{"formula": "Nb2Au12ZnNi", "sg": "I4/mmm", "xc": "PET-OMat-S (machine-learned potential)", "remark": "doubtful: the cell and its end members may not have kept one structure", "enthalpy of mixing ΔH_mix from the P4/mmm end members NbAu6Ni and NbAu6Zn [meV atom⁻¹]": -0.068}